DFT results

1. 4H-SiC (P6$_{3}$mc, no. 186), Sn on the C site (SnC), 4H structure, uncharged defect at the h site of the C sublattice, mean over all directions: PBEsol (partly with r2SCAN force constants) + T-matrix and Boltzmann transport (remark: the same calculation in r2SCAN missed its lab check; from a small supercell, whose images affect the defect strongly) defect concentration n$_{d}$ that lowers κ$_{L}$ by 10% at 300 K 1e+18 per cm³, defect concentration n$_{d}$ that lowers κ$_{L}$ by 50% at 300 K 3.2e+19 per cm³